Computed values

According to r2SCAN, interstitial O at the asymmetric 61.9° grain boundary (1 -5 5)/(-7 -1 1) (Σ17) in bcc Mo (site ranked 26 of 60 from the most stable by a learned potential, 0.71 solute atoms per nm²) (remark: not checked against measurements) has a solute segregation energy with respect to the most stable solute site in bulk Mo (negative for attraction) of -1.80 eV.